Computed values

compound	case	functional	remark	¹⁷O QCC (C_Q) [MHz]	quadrupolar asymmetry
a-InZnO (In:Zn = 5:1)	O atom (bonded to 4 In at 2.10 to 2.37 Å), melt-quench model no. 2, without defects	r2SCAN meta-GGA	such values missed their lab check; a learned potential made the glass	2.83	0.34